HgBr [R-3m] by optB86b-vdW -> calculated energy band gap 2.22 eV
B2Na3Pt7 [R-3m, #166] by r²SCAN -> net magnetic moment μ 0.00 μ_B/atom